Simulation summary

MnPd3Te8 in C2/m | r²SCAN+rVV10 | enthalpy of formation -0.35 eV atom⁻¹
Li24CoNb7O32 in Cm | DFT-r2SCAN | enthalpy of formation -2.49 eV atom⁻¹
CaLaMgTaO6 in P21 | r²SCAN+rVV10 | enthalpy of formation -3.46 eV atom⁻¹
ordered Mg0.8Zn0.2Se in P21 | DFT-HSE06 | enthalpy of formation -1.30 eV atom⁻¹
BeFe8Ga7Te8O48 in P1 | DFT-HSE06 | enthalpy of formation -1.38 eV atom⁻¹
SrSc4Pd5 in P4/mmm | DFT-r2SCAN | enthalpy of formation -0.84 eV atom⁻¹
Bi4Mn3ScO12 in C2 | DFT-HSE06 | enthalpy of formation -1.70 eV atom⁻¹
delafossite LaCuO2 in R-3m | DFT-r2SCAN | enthalpy of formation -2.50 eV atom⁻¹
Cu2Cd3P10 in R3m | r²SCAN+rVV10 | enthalpy of formation -0.18 eV atom⁻¹
CuSi15N32 in R-3 | DFT-r2SCAN | enthalpy of formation -0.51 eV atom⁻¹
Pb7Al16SbTe32 in I422 | HSEsol | enthalpy of formation -0.49 eV atom⁻¹
Ag7MgAu8F32 in I422 | PBE0 | enthalpy of formation -1.27 eV atom⁻¹
HgZn11Mo12O48 in C2 | r²SCANh | enthalpy of formation -1.92 eV atom⁻¹
tricadmium silicate in P4/nmm | DFT-r2SCAN | enthalpy of formation -1.89 eV atom⁻¹
PdBe3 in I4/mmm | DFT-r2SCAN | enthalpy of formation -0.31 eV atom⁻¹
lutetium scandate in Ibca | r²SCAN+rVV10 | enthalpy of formation -3.90 eV atom⁻¹